With LDA, we obtain for a bismuth substitutional on molybdenum (BiMo) (next to 6 Se) in ordered MoS0.5Se1.5 (No. 156) (1 in 8) (remark: doubtful: it includes the strain energy of another functional's geometry) an energy of substitution of 5.6 eV.

With PBEsol, we obtain for an aluminum substitutional on germanium (AlGe) in ordered CdZnSi0.5Ge0.5S4 (No. 12) (1 in 4) (remark: doubtful: it includes the strain energy of another functional's geometry) an energy of substitution of -1.8 eV.

With PBE+D3(BJ), we obtain for an arsenic substitutional on selenium (AsSe) (next to 3 Mo) in ordered Mo0.5W0.5S1.5Se0.5 (No. 156) (1 in 6) an energy of substitution of 1.5 eV.

Calculations on Ni substituting for Pd in Co3Pd (Pmm2) (1 in 8) with LDA yield an energy of substitution of -0.3 eV.

Calculations on an aluminum substitutional on gallium (AlGa) in Ga1 Ru3 (No. 194) (1 in 6) with PBE yield an energy of substitution of -0.7 eV.

Calculations on a lanthanum substitutional on strontium (LaSr) in O3 Sr1 Ti1 (No. 123) (under +1% of biaxial strain in the (001) plane, 1 in 6) with RPBE (remark: doubtful: it includes the strain energy of another functional's geometry) yield an energy of substitution of -0.9 eV.

With LDA, we obtain for an arsenic substitutional on germanium (AsGe) in A15 Nb3Ge (No. 223) (1 in 8) (remark: doubtful: it includes the strain energy of another functional's geometry) an energy of substitution of -0.3 eV.

Calculations on a chlorine substitutional on sulfur (ClS) (site 1 of 5) in S5 Se1 Sn3 (No. 156) (1 in 20) with PBE+D3(BJ) yield an energy of substitution of -0.3 eV.

Calculations on a lead substitutional on lithium (PbLi) (site 1 of 2) in Bi1 Li2 Nb1 O6 (No. 146) (1 in 14) with PBE (remark: doubtful: it includes the strain energy of another functional's geometry) yield an energy of substitution of 0.9 eV.

Calculations on a zinc substitutional on palladium (ZnPd) (site 1 of 3) in Pd4 Pt2 Si3 (No. 38) (1 in 16) with PBEsol yield an energy of substitution of 1.2 eV.

Calculations on an arsenic substitutional on selenium (AsSe) (site 1 of 4) in Mo2 Nb1 Se8 W1 (No. 25) (1 in 16) with r2SCAN (remark: doubtful: it includes the strain energy of another functional's geometry) yield an energy of substitution of 1.7 eV.

Calculations on a cadmium substitutional on gallium (CdGa) in ordered In0.5Ga0.5Se (No. 160) (1 in 7) with optB88-vdW (remark: doubtful: it includes the strain energy of another functional's geometry) yield an energy of substitution of 0.5 eV.

Calculations on a lead substitutional on gallium (PbGa) in a sheet of ordered Al0.5Ga0.5Cl3 (1 in 4) with SevenNet-l3i5 (machine-learned potential) yield an energy of substitution of 0.9 eV.

Calculations on As substituting for N (site 3 of 3) in Ti3CN2 (P-1) (1 in 12) with r2SCAN (remark: doubtful: two programs disagree under PBEsol) yield an energy of substitution of 5.3 eV.

Calculations on a boron substitutional on silicon (BSi) in stishovite (SiO2) (1 in 8) with r2SCAN (remark: doubtful) yield an energy of substitution of 5.4 eV.

Calculations on a phosphorus substitutional on tellurium (PTe) (site 2 of 3) in Pb6 Se1 Te5 (No. 2) (1 in 10) with PBEsol (remark: doubtful: it includes the strain energy of another functional's geometry) yield an energy of substitution of 1.4 eV.

Calculations on an indium substitutional on cadmium (InCd) in alpha-CdSO4 (1 in 4) with r2SCAN (remark: doubtful: it includes the strain energy of another functional's geometry) yield an energy of substitution of 1.2 eV.

With PBE, we obtain for a tantalum substitutional on zirconium (TaZr) in N3 Ti2 Zr1 (No. 164) (1 in 4) an energy of substitution of 1.4 eV.

With PBE, we obtain for a phosphorus substitutional on arsenic (PAs) (4-fold site) in As4 Fe1 Ni1 (No. 166) (1 in 16) (remark: doubtful: it includes the strain energy of another functional's geometry) an energy of substitution of 0.0 eV.

Calculations on Ga substituting for Al (11-fold site) in Sc3Ta3Al2N2 (Amm2) (1 in 6) with PBEsol yield an energy of substitution of -0.6 eV.

With vdW-DF-cx, we obtain for a platinum substitutional on iron (PtFe) (12-fold site) in As1 Fe2 (No. 129) (1 in 16) (remark: doubtful: it includes the strain energy of another functional's geometry) an energy of substitution of 0.3 eV.

Calculations on Ga substituting for Ge in GeSi2O6 (C2) (1 in 4) with PBEsol yield an energy of substitution of 2.1 eV.

With MACE-MPA-0 (machine-learned potential), we obtain for an arsenic substitutional on sulfur (AsS) (site 1 of 3) in ordered Cd0.8Zn0.2S0.6Se0.4 (No. 8) (1 in 9) an energy of substitution of 1.4 eV.

With SevenNet-l3i5 (machine-learned potential), we obtain for a sulfur substitutional on phosphorus (SP) in Fe1 Li1 P1 (No. 129) (1 in 8) an energy of substitution of -0.1 eV.